Simulation summary

According to HISS, W on In's site near the interface of amorphous HfO2 on amorphous In3GaZn2O8 (1.3 Å into the amorphous In3GaZn2O8 from interface 1) (remark: one site in one model; shallow levels aren't counted; includes a wider rearrangement of the stack) has a lowest-formation-energy charge state with the Fermi level at the valence band edge of amorphous In3GaZn2O8 of 3 e and a stable charge q with the Fermi energy at the amorphous In3GaZn2O8 conduction-band edge of 0.00 e.